Compound, Symmetry, Case, Method, Remark, Surface energy [J/m2], experimental value
orthorhombic TiO2(001) surface, "Pnma, orthorhombic", 9.1 Å thick film, PBE, -, 0.73, "TiO2 (rutile, P42/mnm): mean surface energy 2.2 J/m² (calorimetry)"
orthorhombic Cs2S3(100) surface, "Cmc2_1, orthorhombic", 11.7 Å thick film, PBE, -, 0.15, -
hcp Mn(0001) surface, -, 16.1 Å thick film, MEAM (force field), -, 1.35, -
cubic Ag2O, Pn-3m, "(111) surface, 5.4 Å film", PBE+D3(BJ), doubtful: it includes the strain energy of another functional's geometry, 0.74, -
Ru2CoNi3Al6, Cmmm, "(010) surface, 12.5 Å film", r²SCAN+rVV10, -, 2.27, -
HfZrN2, P4/mmm, "(110) surface, 4.6 Å film", PBE, -, 1.46, -
TiN(001) surface, -, 10.6 Å thick film, PBE, -, 1.22, -
monoclinic MgSiO3(001) surface, "C2/m, monoclinic", 22.1 Å thick film, SevenNet-0 (machine-learned potential), -, 1.43, -
hexagonal MoN(10-10) surface, "P6_3/mmc, hexagonal", 7.4 Å thick film, PBE, doubtful: it includes the strain energy of another functional's geometry, 2.14, -
trigonal Al3NPAs(11-20) surface, "P3m1, trigonal", 5.5 Å thick film, LDA, doubtful: it includes the strain energy of another functional's geometry, 0.75, -
ZnSnO3, C2/m, "(001) surface, 18.0 Å film", optB88-vdW, doubtful: it includes the strain energy of another functional's geometry, 0.89, -
tetragonal ZnO(100) surface, "P4_2/mnm, tetragonal", 8.3 Å thick film, PBEsol, -, 0.67, -
alpha-cristobalite-like CO2(100) surface, -, 8.2 Å thick film, PBE, -, -0.68, -
tetragonal Al4CuRh(100) surface, "I422, tetragonal", 6.0 Å thick film, PET-OMAD-S (machine-learned potential), -, 1.69, -
AlFe2Si, Fm-3m, "(110) surface, 7.9 Å film", PET-OMat-S (machine-learned potential), -, 1.99, -
trigonal AlInPAs(11-20) surface, "P3m1, trigonal", 8.2 Å thick film, PET-OMat-S (machine-learned potential), -, 0.45, -
TaAs, I41md, "(100) surface, 6.9 Å film", PBE, doubtful: it includes the strain energy of another functional's geometry, 2.16, -
bcc Fe(001) surface, "Im-3m, cubic", 12.9 Å thick film, PBEsol, -, 2.98, "Fe (δ, Im-3m): mean surface energy 2.22 J/m² (high temperature, near melting point)"
CoAg, P63/mmc, "(10-10) surface, 6.9 Å film", PET-OMat-S (machine-learned potential), doubtful, 0.77, -
Pd3Fe, Pmmn, "(100) surface, 8.9 Å film", PET-OMat-S (machine-learned potential), -, 1.41, -
monoclinic Cr5W2(110) surface, "C2/m, monoclinic", 12.0 Å thick film, PBEsol, doubtful, 3.70, -
Ag4SeTe, Pc, "(010) surface, 4.3 Å film", SCAN, doubtful: it includes the strain energy of another functional's geometry, 0.33, -
tetragonal TiHfO4(100) surface, "I-4m2, tetragonal", 7.8 Å thick film, PBEsol+U, -, 0.94, -
Al, Fm-3m, "(311) surface, 6.1 Å film", PBEsol, -, 1.12, Al (Fm-3m): mean surface energy 0.98 J/m² (solid-vapor surface)
rhombohedral NbTaCN(11-20) surface, "R3m, rhombohedral", 4.7 Å thick film, PBEsol, -, 3.11, -
TiSi2-type TiGe2(010) surface, -, 10.7 Å thick film, PBE, doubtful: it includes the strain energy of another functional's geometry, 1.26, -
monoclinic Cd4SSe3(010) surface, "Cm, monoclinic", 6.4 Å thick film, PBEsol, -, 0.35, -
monoclinic Pb6S3Se2Te(100) surface, "C2/m, monoclinic", 12.8 Å thick film, PBEsol, -, 0.37, -
trigonal Ge6SiC(11-20) surface, "P3m1, trigonal", 9.5 Å thick film, PET-OMAD-S (machine-learned potential), -, 0.79, -
FePt, R-3m, "(11-20) surface, 5.4 Å film", EAM (force field), -, 2.82, -
rhombohedral Ge4Si3C(11-20) surface, "R3m, rhombohedral", 5.6 Å thick film, PBEsol, -, 0.71, -
tetragonal SnAuCu(001) surface, "I4/mmm, tetragonal", 6.4 Å thick film, PET-OMat-S (machine-learned potential), -, 0.56, -